Calculated properties

## zinc orthoarsenite in Pbam
r²SCAN results
average self-force constant of Zn: 180 N/m
average self-force constant of As: 418 N/m
average self-force constant of O: 236 N/m

## SmZnPO in R-3m, at 300 kelvin
r²SCAN results
median mean free path of heat carriers: 75 nm
κ-weighted median phonon speed: 2.7 km s⁻¹
median lifetime of the phonons responsible for heat conduction: 27 ps